Within HSE06+D3(BJ), N substituting for O (next to 1 V) in TaV3O10 (P-4m2) (5% N) is found to have a calculated widest gap near the Fermi level of 2.108 eV, a calculated gap between filled and empty levels of 2.108 eV, a net spin moment of the cell of 1 μB and a largest spin moment on one atom of 0.577 μB. Within PBEsol, In substituting for Al in SnAlV6 (Pm-3) (1 in 4) is found to have a density of states within about 0.4 eV of the Fermi level of 1.378 states/eV per atom. Zr substituting for Hf (site 2 of 2) in HfAs (R3m) (1 in 14) was studied in rev-vdW-DF2, where its density of states within about 0.4 eV of the Fermi level equals 0.288 states/eV per atom. Within HSE06, neutral interstitial C in Y8CP3Se3 (R-3m) (30-atom cell, from the pure elements) (remark: doubtful: it includes the strain energy of another functional's geometry) is found to have a formation energy of -0.4 eV. AgPdLa2Ge2 (P-6m2) was studied in WC (remark: doubtful: it includes the strain energy of another functional's geometry), where its formation energy equals -0.8 eV/atom. Within HSEsol, In substituting for Si (next to 1 Si and 3 Sn) in Si2GeSn (R-3m) (1 in 16) is found to have a density of states within about 0.4 eV of the Fermi level of 0.071 states/eV per atom. Within r2SCAN, CuPd2Sc (Fmmm) is found to have a volume of 15 Å³/atom. A neutral Ge vacancy in CuIrGeS4 (Imma) (28-atom cell, from the pure elements) was studied in MACE-MPA-0 (machine-learned potential), where its formation energy equals 2.5 eV.